Calculated properties

compound & symmetry & case & theory & remark & hole effective mass (harmonic mean over directions) [m0] \\
\hline
monoclinic AgAlSeSO$_8$ & C2/m & C2/m-type order, 100% pairs of dissimilar atoms & r²SCAN & doubtful & 5.927 \\